Computed values

* solid BiNi(thd)2(hfac)3, molecular crystal, sp. gr. P21/c, Z_prim = 4, one ordered configuration of the disordered crystal: r2SCAN-D4//rev-vdW-DF2 (remark: the same calculation in rev-vdW-DF2 missed its lab check on differences between like compounds) static sublimation energy without vibrational contributions 175.0 kJ/mol, heat of sublimation at 298 K (approximated as static energy − 2RT) 170.0 kJ/mol, D4 contribution to ΔE_sub (static) 118.9 kJ/mol
* low-density amorphous InGaZnO4 (4.75 g/cm³), Zn atom (bonded to 4 O; 2.57 Å from the defect) at interstitial H (charge -1; as a hydroxyl; nearest metals Zn at 2.6 Å, Zn at 2.7 Å, In at 3.0 Å, Ga at 3.5 Å and In at 3.8 Å): r²SCAN (remark: such values missed their lab check; a learned potential made the glass; the structure isn't a minimum in HSE06; metals trap two of the electrons, and in HSE06 such forms are almost never as stable as charge +1; includes a lasting rearrangement of the glass; the sign means little, as η is near 1) ⁶⁷Zn quadrupole coupling C_Q (eQV_zz/h) 21.2 MHz, quadrupolar asymmetry 0.94